{"formula": "NiY4TeSe2", "sg": "P2/m, monoclinic", "xc": "r²SCAN+rVV10", "electric field gradient V_zz at Ni [×10²¹ V/m²]": -4.23, "EFG asymmetry parameter η at the Ni site": 0.73, "absolute value of the nuclear quadrupole coupling constant of nickel [MHz]": 16.6, "highest Ni NQR frequency [MHz]": 8.99, "electric field gradient V_zz at Te [×10²¹ V/m²]": 3.78, "EFG asymmetry parameter η at the Te site": 0.25}
{"formula": "In3SiF7", "sg": "Cm", "xc": "r²SCAN+rVV10", "density ρ [g/cm^3]": 4.58}
{"formula": "CuAg2IBr2", "sg": "Cmc2_1, orthorhombic", "xc": "r²SCAN+rVV10 shifted to the HSE06 gap", "long-wavelength index of refraction": 2.10, "optical permittivity ε_opt": 4.39, "index of refraction at 589 nm": 2.25, "optical birefringence (λ → ∞)": 0.059, "optical birefringence at 589 nm": 0.076, "direct absorption edge (α = 1 μm⁻¹) [eV]": 2.25}
{"formula": "CeHBr", "sg": "R-3m", "xc": "r²SCAN+rVV10", "total magnetic moment per atom [μ_B/atom]": 0.0}
{"formula": "GaFePt2", "sg": "I4/mmm, tetragonal", "xc": "DFT-r2SCAN", "remark": "metallic, and in good metals electrons carry most of the heat", "K/G": 2.98, "speed of longitudinal sound waves [km/s]": 4.50, "shear sound velocity [km/s]": 2.16, "mean sound speed [km/s]": 2.43, "T_Debye [K]": 299, "κ_L,min [W/m-K]": 0.84}
{"formula": "NiCr3O6H6Cl2", "sg": "R-3m, rhombohedral", "xc": "r²SCAN+U", "theoretical band-gap energy [eV]": 2.4}
{"formula": "Ir4MnCa2Ge3", "sg": "P-4m2, tetragonal", "xc": "DFT-r2SCAN", "Ca 3d partial density of states at the Fermi level per eV per Ca atom": 0.21, "Mn 3d partial density of states at the Fermi level per eV per Mn atom": 0.24, "Ir 5d partial density of states at the Fermi level per eV per Ir atom": 0.31, "Ge 4s partial density of states at the Fermi level per eV per Ge atom": 0.053, "Ge 4p partial density of states at the Fermi level per eV per Ge atom": 0.25}
{"formula": "In4Br7", "sg": "R-3m", "xc": "r²SCAN+rVV10", "in-plane electron effective mass m*_ab [m_e]": 0.41, "m_e* along c [m_e]": 2.9}
{"formula": "HfLi2NaF8", "sg": "I-4, tetragonal", "xc": "DFT-r2SCAN", "total magnetic moment per atom [μ_B/atom]": 0.1}
{"formula": "GaCu4Ca2Ge3", "sg": "P-4m2, tetragonal", "xc": "DFT-r2SCAN", "spectral position of the reflectivity minimum [nm]": 440, "reflectivity at the bottom of the spectral dip [%]": 34}
{"formula": "CoPtRuO6", "sg": "P-31c", "xc": "r²SCAN+U", "second-order elastic constant C11 [GPa]": 270, "second-order elastic constant C12 [GPa]": 118, "second-order elastic constant C13 [GPa]": 100, "second-order elastic constant C33 [GPa]": 169, "second-order elastic constant C44 [GPa]": 72.1, "second-order elastic constant C15 [GPa]": -28.2}
{"formula": "V3SBr6Cl", "sg": "Cm, monoclinic", "xc": "r²SCAN+U+rVV10", "effective electron mass at 7° to the a direction [m_e]": 11, "electron effective mass m_e* along the b direction [m_e]": 17, "electron effective mass at 7° from the normal to the ab plane [m_e]": 25}
{"formula": "CdSrGeS4", "sg": "Ama2, orthorhombic", "xc": "r²SCAN+rVV10", "B_0 [GPa]": 42}
{"formula": "WOsLiO6", "sg": "P4_2nm, tetragonal", "xc": "DFT-r2SCAN", "hole effective mass m_h* in the (001) plane [m_e]": 2.7, "m_h* along c [m_e]": 4.0}
{"formula": "ZnEuSbF", "sg": "P4/nmm, tetragonal", "xc": "DFT-r2SCAN", "5d-projected electron count per Eu site in the occupied bands": 1.1, "occupied Eu 5d band center relative to the valence band maximum [eV]": -5.51, "4f-projected electron count per Eu site in the occupied bands": 7.0, "occupied Eu 4f band center relative to the valence band maximum [eV]": -0.10, "3d-projected electron count per Zn site in the occupied bands": 10, "occupied Zn 3d band center relative to the valence band maximum [eV]": -8.13}
{"formula": "AlFe4Ti3", "sg": "P4/mmm, tetragonal", "xc": "DFT-r2SCAN", "electric field gradient V_zz at Al [×10²¹ V/m²]": -1.18, "EFG asymmetry parameter η at the Al site": 0.00, "absolute value of the nuclear quadrupole coupling constant of aluminum [MHz]": 4.17, "highest Al NQR frequency [MHz]": 1.25}